Mg-Ru compound Mg$_3$Ru$_2$ (space group #213), (001) plane strained biaxially by +0.5% | PBE | calculated electronic band gap 0.00 eV
GaMo$_4$S$_4$Se$_4$ (space group #8), -2.25% [001] uniaxial strain | PBE (remark: doubtful: so small a gap may close between the k-points) | calculated electronic band gap 0.02 eV
GeO$_4$Si (space group #5), +2.4% strain along [100], no Poisson relaxation | optB88-vdW | calculated lowest direct band-gap energy E$_{dir}$ 3.879 eV
gamma′-GaNi$_3$, at the lattice parameters of Ni$_3$Si | PBE | magnetization M 0.18 Bohr magnetons per atom [experiment: GaNi3 (Pm-3m): saturation moment per atom = 0.122 μB (doped with 1 at.% Fe; printed per Fe atom, magnetization)]
HfSSe (space group #156), (0001) plane strained biaxially by +1% | PBE+D3(BJ) | length of lattice vector a 3.696 Å | cell length c 5.889 Å | density ρ 6.901 g/cm3 | average nearest-neighbor distance ⟨d$_{NN}$⟩ 2.591 Å | shortest Hf–neighbor distance in the first coordination shell 2.547 Å | distance from Hf to its farthest first-shell neighbor 2.679 Å
BaIn2 (space group P4/nmm), -3% uniaxial strain along [110] | PBE+D3 | stress along the uniaxial loading direction (positive for tension) -1.254 GPa
GeSi$_2$Sn$_2$ (space group #44), +1.2% [100] uniaxial strain | LDA | volume 25.0 A^3/atom
CPb$_3$ (space group #6) | r2SCAN (remark: doubtful: it includes the strain energy of another functional's geometry) | formation energy 0.60 eV/atom
As$_2$Ga$_4$PSb (space group #111) | PET-OMAD-S+D3(BJ) (machine-learned potential) | incompressibility 68 GPa
GeSi$_2$Sn (space group #156) | r2SCAN (remark: doubtful: the gap is so narrow that the bands may be crossed or inverted) | calculated lowest direct band-gap energy E$_{dir}$ 0.063 eV
Al$_2$AsGa$_2$P$_2$Sb (space group #8), (100) plane strained biaxially by -1.5% | GFN1-xTB (tight binding) | ΔE vs. the undeformed cell 4.701 meV/atom | mean in-plane stress σ$_∥$ (positive = tensile) -2.224 GPa
InAlAsSb (space group Pm) | r2SCAN | length of lattice vector a 7.506 Å | unit cell dimension b 4.329 Å | cell length c 7.519 Å | density ρ 4.882 g/cm3 | average nearest-neighbor distance ⟨d$_{NN}$⟩ 2.580 Å | β angle of the conventional unit cell 109.5 deg